{"compound": "bare W(110) surface", "system": "reaction Mo(CO)6 → Mo(CO)5* + CO* at a full inhibitor layer of 3-hexyne (bound by hexyne → C6H9* + ½ H2; 3.4 per nm²), surface cell area 1.48 nm²", "method": "rev-vdW-DF2//r²SCAN+rVV10", "remark": "not checked against measurements; a structure isn't fully relaxed; from a constrained structure, not a true saddle", "transition-state energy (relative to the separated reactants) [eV]": 2.07, "activation barrier (from the adsorbed state) [eV]": 2.43, "shift of the transition-state energy by the inhibitor (inhibited less uninhibited surface, each at its best site) [eV]": 6.92}
{"compound": "HfF4 adsorbed on Si(100)-(2×1), with one H on each dimer atom", "system": "coverage 0.85 per nm², intact", "method": "r²SCAN+rVV10", "deformation energy of the surface [eV]": 0.02, "deformation energy of the adsorbate [eV]": 0.08, "interaction energy of the deformed adsorbate and surface [eV]": -0.71, "nonlocal dispersion term of the adsorption energy [eV]": -0.26, "zero-point energy change on adsorption [eV]": 0.01, "highest harmonic wavenumber of the adsorbate [cm-1]": 664}
{"compound": "InGaZnO₄ in the amorphous state", "system": "O atom (neighbours Ga at 2.03 Å (which has 5 O), In at 2.04 Å (4 O), In at 2.22 Å (6 O); 2.34 Å from the defect) at an O vacancy (charge +2; the missing O was bonded to 2 In and 1 Ga; nearest metals In at 2.3 Å, In at 2.5 Å, Ga at 3.0 Å, In at 3.2 Å and Ga at 3.4 Å)", "method": "r2SCAN", "remark": "such values missed their lab check; a learned potential made the glass", "quadrupole coupling C_Q of ¹⁷O [MHz]": 4.59, "field-gradient asymmetry η": 0.71}
{"compound": "wurtzite AlN alloyed with Zn and Zr at 16.7% and 16.7% of the cation sites, respectively", "system": "film orientation (0001), +3% biaxial strain, Al₃₂Zn₈Zr₈N₄₈ simulation cell, one quasi-random structure", "method": "r²SCAN+rVV10", "remark": "not checked against measurements", "longitudinal sound speed along c at open circuit [km/s]": 8.04}
{"compound": "V_O with 2 added F near the a-Al₂O₃/a-InGaZn₄O₇ interface", "system": "in the amorphous Al₂O₃, 1.9 Å away from interface 1", "method": "TASK", "remark": "one site in one model; shallow levels aren't counted", "stable charge across the gap of amorphous InGaZn4O7 [e]": 0.00}
{"compound": "H_i defect in amorphous In-Ga-Zn oxide, cation ratio In:Ga:Zn = 2:1:2", "system": "structure 1, 161 atoms per cell", "method": "DD-PBE0", "remark": "a learned potential made the glass; the activation energy is too high, to judge by measurements", "long-range migration barrier from the deepest site (charge +1) [eV]": 1.25}
{"compound": "amorphous Si3N4 with 4.3 NH2 and 4.3 NH per nm²", "system": "etch step (*N)2SiF2 + HF(g) + NH3(g) → (*N)SiF3 + *NH + NH3(g) (HF breaking the Si-N back bond, with NH3 as the proton's relay; once the site has reacted with 1 HF), at the Si that starts bonded to F at 1.59, F at 1.61, N at 1.73 and N at 1.75 Å, whose 1.75 Å bond breaks, 1.16 nm² cell", "method": "r²SCAN+rVV10", "remark": "one patch of a glass that a learned potential made; one site of one small amorphous model; the surface is metastable, as it has a lower form", "highest occupied level of the slab (before the step, relative to vacuum) [eV]": -4.89, "lowest unoccupied level of the slab (before the step, relative to vacuum) [eV]": -0.87}
{"compound": "amorphous HfO₂ surface bearing 6.7 OH groups per nm²", "system": "reaction OH* + Hthd → thd* + H2O (Hthd = 2,2,6,6-tetramethyl-3,5-heptanedione (enol)), surface cell area 2.39 nm²", "method": "HSE06-D3(BJ)//r²SCAN+rVV10", "remark": "not checked against measurements; one patch of a glass that a learned potential made; other bonds change too", "reaction energy (from the separated reactants to the separated products) [eV]": -0.76, "desorption energy of the gaseous product [eV]": 0.88}
{"compound": "YPdAl", "space_group": "Pnma", "system": "r2SCAN structure, axes b < a < c", "method": "r²SCAN + Boltzmann transport with a constant mean free path", "remark": "this method missed its lab check; the bands' parts of the mean Hall coefficient nearly cancel, so unequal scattering could change even its sign", "apparent carrier density from the size of the mean Hall coefficient at 295 K [×10²² cm⁻³]": 4.02, "Hall mobility at 295 K per nm of mean free path [cm²/(V s)]": 0.797}
{"compound": "gaseous CI2", "system": "name: diiodomethylene", "method": "CCSD(T)//ωB97X-D3(BJ)", "remark": "not checked against measurements", "vertical electron affinity [eV]": 1.83, "adiabatic electron affinity [eV]": 2.18, "anion vertical detachment energy [eV]": 2.28}
{"compound": "the reaction CCCC* → 2 C2* on Si-terminated IrSi(011) (axes b < a < c)", "method": "rev-vdW-DF2", "remark": "this method missed its lab check", "activation barrier from the adsorbed reactant [eV]": 1.52}
{"compound": "B20 ruthenium monosilicide", "system": "point defect Naᵢ", "method": "DD-RSH-CAM", "remark": "this charge state isn't settled", "distance from the Na atom to its nearest neighbour, Si (charge +1) [Å]": 2.27}
{"compound": "vacuum-separated ZrO₂ (1̄11) slab containing 5 cation layers and constructed from the monoclinic structure (space group P21/c)", "system": "each face with 1 extra O in peroxide form per 44 Å² surface cell", "method": "PBEsol on r²SCAN+rVV10 geometries", "remark": "not checked against measurements", "surface energy (mean of both faces, relative to the crystal and free O2 at 0 K) [J/m2]": 1.10, "energy relative to the bulk monoclinic (P21/c) phase and free O2 at 0 K [meV per cation]": 305.6, "energy change from the bare film (per O added as a peroxide, taking up O2, negative if favorable) [eV]": 0.059, "magnitude of the difference between its faces' vacuum levels [eV]": 0.00}
{"compound": "perovskite SrTiO₃:Ce (1 Ce_Ti per 4 f.u.)", "system": "stress-free, space group P1, pseudocubic axes a ≤ b ≤ c, single domain at 0 K and fixed strain", "method": "r²SCAN+rVV10 with PBEsol's Born charges and ε∞", "remark": "this method missed its lab check; the cell is polar, so this may be a frozen ferroelectric's response; omits the quantum motion that keeps real SrTiO3 non-polar", "mean static permittivity": 46.8, "static permittivity along a": 54.2, "static permittivity along b": 55.6, "static permittivity along c": 30.6}
{"compound": "amorphous SiO2 with 4.1 OH per nm²", "system": "(cyclopentadienyl)tris(dimethylamido)hafnium adsorbed on a full inhibitor layer of 1,3-dimethylimidazol-2-ylidene (bound by IMe + H* → C5H9N2*; 0.7 per nm²), 1.45 nm² cell", "method": "optB88-vdW//r²SCAN+rVV10", "remark": "not checked against measurements; one patch of a glass that a learned potential made; the slab has a lower form", "molecular adsorption energy (negative if bound) [eV]": -0.89}
{"compound": "lutetium- and tantalum-codoped Hf₀.₅Zr₀.₅O₂, space group Pbcn (No. 60), cation-site fractions 6.25% Lu and 6.25% Ta", "system": "stress-free, Hf₁₄Zr₁₄Lu₂Ta₂O₆₄ SQS supercell, one configuration", "method": "r²SCAN+rVV10", "remark": "not checked against measurements", "energy relative to the polar Pca21 phase [meV per formula unit]": 79.6}